We ran TASK on interstitial H near the interface of Al2O3 on GaN(0001) (2.0 Å into the amorphous Al2O3 from interface 2, the N face, (000-1), of GaN against Al2O3, bonded to 1 O at charge +1, bonded to 2 Al at charge -1) (remark: one site in one model; a metastable level in HSE06; its depth differs with its charge; the same calculation in HSE06 missed its lab check) and found that its Fermi level position above the GaN VBM where the stable charge state changes between 0 and -1 is 0.31 eV. We ran TASK on interstitial H near the interface of SiO2 on the polar faces of GaN (5.0 Å into the GaN from interface 1, the Ga face, (0001), of GaN against SiO2, bonded to 1 N at charge +1, bonded to 3 Ga at charge -1) (remark: one site in one model; the same calculation in HSE06 missed its lab check) and found that its Fermi level position above the GaN VBM where the stable charge state changes between +1 and -1 is 2.40 eV.